Simulation summary

We ran RPBE on P grain-boundary diffusion in fcc Cu along the Σ5 (310)[001] symmetric tilt boundary (remark: the same calculation in r2SCAN missed its lab check) and found that its energy of substitutional P relative to the lowest-energy P configuration there is 0.00 eV, its substitutional phosphorus–copper vacancy pair energy relative to the most stable phosphorus state there is 0.30 eV and its ΔE_int for P (interstitial or interstitialcy, relative to the most stable P state there) is 0.02 eV.